Simulation summary

At the r2SCAN on r2SCAN+rVV10 geometries level, a surface N atom (bonded to 2 Si, and to Hf of the adsorbate; 0.3 Å below the adsorbate-free surface's top heavy atom; one of 3 alike) beside intact adsorbed HfCl4 on bare (0001) face of beta-Si3N4 (surface coverage 0.67 nm⁻²) (remark: the surface is metastable, as it has a lower form; partly dissociated, with a bond stretched by over 18%) shows a Bader atomic charge q(N) in the electronic ground state of -2.13 e and a net Bader charge of the core-ionized nitrogen atom, core-hole charge included of -1.63 e.